Simulation summary

Crystal & Space group & System & Theory & Remark & Result \\
\hline
ordered Cd0.75Zn0.25S & P-4m2 & mercury incorporated on the cadmium sublattice (Hg_Cd) (site 2 of 2), 1 in every 12 substituted & r2SCAN & - & lattice constant a 4.050 Å; lattice constant c 11.63 Å; mean distance from the doped site to its 4 nearest neighbours 2.557 Å; change in volume per atom 0.171 % \\
AuCu3-type TbTl3 & - & - & r2SCAN & not the ground state & net magnetic moment 1.51 μB/atom \\